{"compound": "AuCuPd4Pt2", "space_group": "I4/mmm, no. 139", "method": "EAM (force field)", "elastic Debye temperature [K]": 264.1}
{"compound": "Al2NiO4", "space_group": "I4_1/amd, no. 141", "method": "MGGAC", "density of states within about 0.4 eV of the Fermi level [states/eV per atom]": 0.429, "spin polarisation near the Fermi level [%]": -100, "largest spin moment on one atom [μB]": 1.698}